Calculations on a fluorine interstitial defect in β-gallium oxide with DFT-r2SCAN yield a minimum F–Ga interatomic distance in charge state -1 of 1.97 Å.

With DFT-HSE06, we obtain for a fluorine interstitial defect in gallium antimonide (GaSb) a minimum F–Ga interatomic distance in charge state +1 of 1.94 Å.